At the DFT (PBEsol) level, Co₃Zn in R3̄m, rhombohedral shows an E_f of 0.0 eV/atom.

At the MACE-MPA-0 (machine-learned potential) level, Ca₂SrZn₃ in P4/mmm, tetragonal shows a minimum optical phonon frequency ω_min at the Γ point (imaginary modes negative) of 60.36 cm^-1.

According to DFT-LDA, Ti2NiPtAl10 in I4/mmm (remark: doubtful: it includes the strain energy of another functional's geometry) has an E_f of -0.5 eV/atom.

According to HSE12+SOC, the (010) Ba₃Ge₂Mg surface in Ibam, orthorhombic (15.3 Å thick layer) has a computed energy band gap of 0.6 eV.

At the GAM level, the (100) CoGe₂IrLa surface in I4̄m2, tetragonal (8.2 Å thick layer) shows a computed energy band gap of 0.0 eV.

According to DFT (PBEsol), the neutral point defect Pd_In in Au₄In₂Pd in Cmmm, orthorhombic (periodic cell with 28 atoms) has a mean density of states in a window of roughly ±0.4 eV centred on EF of 0.358 states/eV per atom.

According to HSE06 hybrid DFT, the point defect Cu_Ga in Ga₂S₂Te in I4₁md, tetragonal (1 out of 16) has a substitution energy E_sub of 2.7 eV.

According to optB88-vdW, AgMnSe₂ in P3̄m1, trigonal has a computed energy band gap of 0.0 eV.

At the HSE06 hybrid DFT level, the point defect Cl_I (site 1 of 2) in I₆KScTl₂ in R3, rhombohedral (1 out of 18) shows a substitution energy E_sub of -0.9 eV.

According to DFT-LDA, a film with its surfaces parallel to the (100) planes of Ag₄Al₃ (t_film ≈ 11 Å, surface ∥ parent {211}_cubic) has a computed energy band gap of 0.0 eV.

At the MS0 level, Al₃NiPd₂Zr₃ in P6̄2m, hexagonal shows a volume per atom of 17 Å³/atom.

At the SevenNet-l3i5 (machine-learned potential) level, the (112̄0) Co₂P₂Zr surface in P3̄m1, trigonal (5.4 Å thick layer) shows a surface energy σ of 1.8 J m-2.